Computed values

## interstitial H near the interface of amorphous Al2O3 on amorphous SiO2, 2.6 Å into the amorphous Al2O3 from interface 1, bonded to 1 O at charge +1, bonded to 2 Al at charge -1
r2SCAN results
remark: one site in one model; a metastable level in HSE06; includes a wider rearrangement of the stack; the H stays a proton, with its electrons on the stack's own atoms; the same calculation in HSE06 missed its lab check
trap energy E$_{T}$ − E$_{V}$ for the +1/0 transition, with respect to the a-Al$_{2}$O$_{3}$ valence band: 4.08 eV

## interstitial O near the interface of Al2O3 on GaN(0001), 0.1 Å into the amorphous Al2O3 from interface 2, the N face, (000-1), of GaN against Al2O3, bonded to 3 Al at charge 0, bonded to 3 Al at charge -2
HSE06 results
remark: one site in one model; a metastable level; includes a wider rearrangement of the stack; the defect moves or rebonds away from this site; not converged with the cell's size; its depth differs with its charge; this method missed its lab check
trap energy E$_{T}$ − E$_{V}$ for the -1/-2 transition, with respect to the a-Al$_{2}$O$_{3}$ valence band: 2.37 eV
E$_{c}$ − E(-1/-2), amorphous Al$_{2}$O$_{3}$: 3.07 eV

## O_i point defect near the interface of a-Al$_{2}$O$_{3}$ on a-In$_{3}$GaZn$_{2}$O$_{8}$, 3.6 Å into the amorphous Al2O3 from interface 1, bonded to 1 Al + 1 In + 1 O at charge +1, bonded to 3 Al at charge -2
HSE06 results
remark: one site in one model; a metastable level; not converged with the cell's size; this method missed its lab check
trap energy E$_{T}$ − E$_{V}$ for the -1/-2 transition, with respect to the a-Al$_{2}$O$_{3}$ valence band: 1.68 eV
E$_{c}$ − E(-1/-2), amorphous Al$_{2}$O$_{3}$: 3.76 eV

## O monovacancy near the interface of ZnO(11$\bar{2}$0) capped with amorphous Al$_{2}$O$_{3}$, site in the amorphous Al$_{2}$O$_{3}$ film, 0.8 Å off interface 2, bonds to 2 aluminum and 1 zinc
HSE06 results
remark: one site in one model; one charge is only metastable; includes a wider rearrangement of the stack; not converged with the cell's size; a lower structure may be missing; this method missed its lab check
trap energy E$_{T}$ − E$_{V}$ for the +2/0 transition, with respect to the a-Al$_{2}$O$_{3}$ valence band: 3.55 eV
E$_{c}$ − E(+2/0), amorphous Al$_{2}$O$_{3}$: 1.89 eV